When the (01-15) surface plane of Sr<sub>2</sub>Al<sub>2</sub>C<sub>2</sub>O (R-3m) is calculated with DFT (r2SCAN), the surface energy is 0.83 J/m2.
We ran DFT (r2SCAN) on Al<sub>2</sub>Te<sub>3</sub> (Cc) and found that its calculated band gap is 1.97 eV. Measurements on Al2Te3 (phase not stated) find a band gap of 2.4 eV.
We ran hybrid DFT (HSE06) on V<sub>6</sub>MoSe<sub>11</sub>S<sub>3</sub> (R3) and found that its calculated band gap is 0.88 eV.
When the (110) surface of Li4YbMg4 (I4/mmm) is calculated with DFT (r2SCAN) (remark: on (110), next to Li and Mg), the barrier to splitting gaseous N2 in r2SCAN is 0.04 eV.